Simulation summary

As dangling bond (back-bonded to two Ga and one In) with added H near the Al₂O₃/In₀.₅Ga₀.₅As(110) interface, 0.6 Å into In₀.₅Ga₀.₅As from interface 1 (top (110) face of In₀.₅Ga₀.₅As, in contact with Al₂O₃); HISS (remark: one site in one model; one charge is only metastable; a lower structure may be missing; the same calculation in HSE06 missed its lab check); (+1/0) charge transition level above the VBM of In₀.₅Ga₀.₅As: -0.14 eV